Computed values

α-cristobalite SiO2(101) with 4.9 single silanols per nm², O atom (in Cl3H2HfO3Si; bonded to Si and Hf) of the adsorbed product of the step Hf-O-H* + SiCl4 → Hf-O-SiCl3* + HCl (earlier: HfCl4 binds at O-H and loses Cl as HCl, then H2O replaces the grafted group's Cl with OH, releasing HCl (three times)), coverage 0.61 per nm² / HSE06 ΔSCF on r2SCAN+rVV10 geometries (remark: its lab check passed, but had no case like this; the product may have lower forms) / BE(O 1s) relative to E_vac of the surface prior to adsorption (single-line experimental calibration): 537.32 eV / O 1s relative binding energy (substrate line set to zero): -0.64 eV
low-density non-crystalline InGaZnO4 (mass density 4.75 g/cm³), O atom (bonded to 1 Ga and 2 Zn; 3.70 Å from the defect) at an O vacancy (charge 0; the missing O was bonded to 1 In and 2 Ga; nearest metals Ga at 1.5 Å, In at 1.9 Å, Ga at 2.7 Å, Zn at 3.2 Å and Zn at 3.3 Å) / DFT-r2SCAN (remark: not checked against measurements; a learned potential made the glass; with the core hole its sign may differ) / initial-state O 1s binding energy relative to the average for oxygen in the defect-free film: 0.51 eV / O 1s BE shift (initial state only, same atom, defective minus pristine): -0.07 eV